Computed values

## Sc2Ni2Ge3 in Cmcm, no. 63, (001) in-plane biaxial strain of -1%
PET-OMat-S (machine-learned potential) results
energy difference ΔE with respect to the unstrained lattice: 2.068 meV per atom
average of the two in-plane principal stresses (tension taken as positive): -2.098 GPa

## NbCoCu4 in F-43m, no. 216, (001) in-plane biaxial strain of +3%
SevenNet-l3i5 (machine-learned potential) results
energy difference ΔE with respect to the unstrained lattice: 16.00 meV per atom
average of the two in-plane principal stresses (tension taken as positive): 6.385 GPa

## Fe3Co2Ni7 in C2, no. 5, biaxially strained by +2% in the (001) plane, cell otherwise fixed
PET-OMat-S (machine-learned potential) results
energy difference ΔE with respect to the unstrained lattice: 11.79 meV per atom
average of the two in-plane principal stresses (tension taken as positive): 8.282 GPa

## Rh2Co in C2/m, -0.75% uniaxial strain along [010]
MACE-MPA-0 (machine-learned potential) results
energy difference ΔE with respect to the unstrained lattice: 0.863 meV per atom
uniaxial stress (tension positive): -2.814 GPa

## Ge7C in P-43m, no. 215, (111) in-plane biaxial strain of +1.6%
CHGNet 0.3.0 (machine-learned potential) results
energy difference ΔE with respect to the unstrained lattice: 1.355 meV per atom
average of the two in-plane principal stresses (tension taken as positive): 0.825 GPa

## NiAg8In5 in Amm2, no. 38, biaxially strained by -1.5% in the (001) plane, cell otherwise fixed
PET-OMAD-S (machine-learned potential) results
energy difference ΔE with respect to the unstrained lattice: 5.506 meV per atom
average of the two in-plane principal stresses (tension taken as positive): -3.446 GPa

## In2SnS in I-42d, no. 122, biaxially strained by +4.5% in the (001) plane, cell otherwise fixed
GAM results
energy difference ΔE with respect to the unstrained lattice: 23.82 meV per atom
average of the two in-plane principal stresses (tension taken as positive): 2.243 GPa

## ordered HgSe0.8Te0.2 in R3m, no. 160, (0001) in-plane biaxial strain of +1.5%
Stillinger-Weber (force field) results
energy difference ΔE with respect to the unstrained lattice: 3.169 meV per atom
average of the two in-plane principal stresses (tension taken as positive): 1.155 GPa

## Pd2Si (palladium silicide) in P-62m, no. 189, under uniaxial strain of +0.75% in the [11-20] direction
SevenNet-0 (machine-learned potential) results
energy difference ΔE with respect to the unstrained lattice: 0.142 meV per atom
uniaxial stress (tension positive): 0.418 GPa

## RhAlCu2 in Pmm2, no. 25, (001) in-plane biaxial strain of -3%
SevenNet-0 (machine-learned potential) results
energy difference ΔE with respect to the unstrained lattice: 10.69 meV per atom
average of the two in-plane principal stresses (tension taken as positive): -4.315 GPa

## ZnAuSb in P63mc, -1.5% biaxial strain in the (0001) plane
DFT-PBEsol results
remark: doubtful
energy difference ΔE with respect to the unstrained lattice: 1.779 meV per atom

## TiRh2Al5 in Cm, no. 8, under uniaxial strain of -1.6% in the [001] direction
PET-MAD-S 1.6 (machine-learned potential) results
remark: doubtful: it relaxed to a cell whose proportions differ from the given one's by over 8%
energy difference ΔE with respect to the unstrained lattice: 1.400 meV per atom
uniaxial stress (tension positive): -2.671 GPa

## In3GaTeS3 in Pm, no. 6, (001) in-plane biaxial strain of +0.5%
DFT-PBEsol results
energy difference ΔE with respect to the unstrained lattice: 0.185 meV per atom
average of the two in-plane principal stresses (tension taken as positive): 0.312 GPa

## UPt2Sn in P63/mmc, no. 194, biaxially strained by +2.4% in the (0001) plane, cell otherwise fixed
hybrid DFT (HSE06) results
remark: doubtful
energy difference ΔE with respect to the unstrained lattice: -11.95 meV per atom
average of the two in-plane principal stresses (tension taken as positive): 4.543 GPa

## Ca2TeF2 in P-3m1, -1.5% biaxial strain in the (11-20) plane
r2SCAN+SOC results
energy difference ΔE with respect to the unstrained lattice: 3.125 meV per atom
average of the two in-plane principal stresses (tension taken as positive): -1.623 GPa

## B8 aluminum arsenide, under uniaxial strain of +2% in the [0001] direction
TPSS results
remark: doubtful
energy difference ΔE with respect to the unstrained lattice: 2.219 meV per atom

## 21H-silicon carbide, (0001) in-plane biaxial strain of -3%
EDIP (force field) results
energy difference ΔE with respect to the unstrained lattice: 31.13 meV per atom
average of the two in-plane principal stresses (tension taken as positive): -16.62 GPa

## TaRhAu in I4mm, no. 107, biaxially strained by -3.6% in the (001) plane, cell otherwise fixed
PET-OMat-S (machine-learned potential) results
energy difference ΔE with respect to the unstrained lattice: 70.78 meV per atom
average of the two in-plane principal stresses (tension taken as positive): -20.92 GPa

## Cs2KYBr6 in Fm-3m, no. 225, (001) in-plane biaxial strain of +1.2%
DFT (r2SCAN) results
energy difference ΔE with respect to the unstrained lattice: 1.252 meV per atom
average of the two in-plane principal stresses (tension taken as positive): 0.454 GPa

## UCu2P2O10 in C2/m, no. 12, (010) in-plane biaxial strain of +3%
SevenNet-0 (machine-learned potential) results
energy difference ΔE with respect to the unstrained lattice: 7.688 meV per atom
average of the two in-plane principal stresses (tension taken as positive): 2.931 GPa

## TiMo2Se6 in P3m1, no. 156, sheared by +5.4% between the [1-100] and [11-20] axes
rev-vdW-DF2 results
energy difference ΔE with respect to the unstrained lattice: 9.973 meV per atom
τ: 2.868 GPa

## C10H10F6IN2P in C2/m, no. 12, (100) in-plane biaxial strain of -0.5%
rVV10 results
energy difference ΔE with respect to the unstrained lattice: 0.024 meV per atom
average of the two in-plane principal stresses (tension taken as positive): -0.070 GPa

## Ti8Ge in I4/mmm, no. 139, +2% strain along the [110] axis, no transverse cell relaxation
MACE-MPA-0 (machine-learned potential) results
remark: doubtful: it relaxed to a cell whose proportions differ from the given one's by over 8%
energy difference ΔE with respect to the unstrained lattice: 3.003 meV per atom
uniaxial stress (tension positive): 2.867 GPa

## B20 RuGe, under uniaxial strain of +0.75% in the [001] direction
DFT-PBEsol results
energy difference ΔE with respect to the unstrained lattice: 0.347 meV per atom
uniaxial stress (tension positive): 1.131 GPa